Computed values

| Crystal | Symmetry | Method | Density of states within about 0.4 eV of the Fermi level [states/eV per atom] |
|---|---|---|---|
| Mn$_3$Co | P6$_3$/mmc, hexagonal | LDA | 1.125 |